[DFT-r2SCAN] Pt7Ge2Sb (I4/mmm): Drude plasma frequency = 3.81 eV, Fermi velocity vF (rms) = 5.64 ×10⁵ m/s, ρλ = 20.5 ×10⁻¹⁶ Ω m², minimum plasma frequency = 2.86 eV, maximum plasma energy ħω_p = 4.21 eV, resistivity × MFP along the best axis = 17.5 ×10⁻¹⁶ Ω m²
[DFT-r2SCAN] Nb2CoB2 (P4/mbm): Drude plasma frequency = 3.68 eV, Fermi velocity vF (rms) = 4.39 ×10⁵ m/s, ρλ = 17.1 ×10⁻¹⁶ Ω m², minimum plasma frequency = 3.28 eV, maximum plasma energy ħω_p = 4.37 eV, resistivity × MFP along the best axis = 12.6 ×10⁻¹⁶ Ω m²